Computed values

Crystal & Symmetry & Case & Functional & Remark & Result & measured \\
\hline
W3MoSi8 & No. 71 & (010) facet, film thickness 7.9 Å & vdW-DF-cx & doubtful: it includes the strain energy of another functional's geometry & surface energy 2.8 J/m² & - \\
GaAl7As4Sb4 & No. 8 & - & PET-MAD-S 1.6 (machine-learned potential) & - & formation energy -0.4 eV per atom & - \\
cubic vanadium monoxide & - & - & PBEsol+U & - & theoretical band gap 0.0 eV & - \\
NiAs-type SnCu & - & - & DFT (LDA) & - & lattice constant a 4.070 Å; lattice constant c 4.925 Å; density 8.567 g/cm³; mean distance to the nearest neighbour 2.558 Å; shortest distance between two atoms 2.462 Å & a = 4.198, c = 5.096 Å (NiAs type, 298 K) \\
Mo2Se3Te & P3m1 & Bi substituting for Mo (next to 6 Se), 1 in 8 & PBE+D3(BJ) & doubtful: the moment doesn't fit the electron count, so bands are partly filled on this k-mesh & net spin moment of the cell 0.631 μB; largest spin moment on one atom 0.158 μB & - \\
CrSiS3 & - & atomically thin sheet & WC & not the ground state & magnetic moment 0.6 μB per atom & - \\
MgCdS2 & No. 156 & substitutional arsenic on the sulfur site (next to 3 Cd and 1 Mg), 1 in every 18 substituted & DFT-r2SCAN & - & net spin moment of the cell 1 μB; largest spin moment on one atom 0.282 μB & - \\
Pt3TeSe5 & No. 157 & substitutional iron on the platinum site, 1 in every 9 substituted & rev-vdW-DF2 & - & density of states within about 0.4 eV of the Fermi level 0.386 states/eV per atom & - \\